Simulation summary

Q: What does PBEsol give for TaCoNi [Imma] (remark: doubtful: the cell and its end members may not have kept one structure)?
A: The energy relative to the composition-weighted average of TaCo₂ and TaNi₂ in their Fd3̄m forms is -7.269 meV per atom.